Compound	Case	Method	Remark	Result
argutite (germanium dioxide)	complex formed by an As substitutional on Ge and a Ge monovacancy, charge -2, spin 1/2, about C1 symmetry, nucleus: O with 2 Ge at 1.91 to 1.92 Å, with the most spin	r2SCAN on HSE06 geometries	-	oxygen-17 quadrupole coupling constant (QCC) -11.3 MHz; Voronoi spin population of the atom 0.793 electrons
(-111)-oriented monoclinic HfO$_2$ with a hydroxylated surface holding 2.3 terminal OH, 2.3 bridged OH and 2.3 H$_2$O per square nanometre	C atom (bonded to 3 H and C; one of 2 alike) of intact adsorbed iPrOH, adsorbed at a surface density of 0.76 × 10¹⁴ per cm²	r2SCAN+rVV10	-	length of the C–H bond 1.09 angstrom; interatomic distance between bonded C atoms 1.51 angstrom; height h above the top non-H atom of the adsorbate-free slab 2.0 angstrom
(101)-oriented alpha-cristobalite SiO$_2$ with 4.9 Q3 Si-OH surface sites per nm²	band of the Ga-O stretch of OH bonded to Ga (one mode per cell) at the reacting site after the step Ga-O-H* + HfCl4 → Ga-O-HfCl3* + HCl (earlier: GaMe3 binds at O-H and loses Me as CH4, then H2O replaces the grafted group's Me with OH, releasing CH4 (twice)), computational cell 1.6 nm² in area	rev-vdW-DF2	such values missed their lab check in r2SCAN+rVV10; the product may have lower forms; less sure, as it couples to atoms that were held	harmonic vibrational wavenumber ν̃ 643 1/cm
Ruddlesden-Popper Sr4Ti3O10	(001) film clamped to the lattice of LaNiO3, space group Cmce, the ideal Ruddlesden-Popper cell's axes a ≤ b, single domain at 0 K and fixed strain	LDA	the same calculation in r2SCAN+rVV10 missed its lab check; the Ruddlesden-Popper cell can't hold tilts that may lower it	average static dielectric constant 61.4; static dielectric constant perpendicular to the film 48.1; zero-frequency relative permittivity along a 68.1; static relative permittivity along the b axis 68.1; static dielectric constant along c 48.1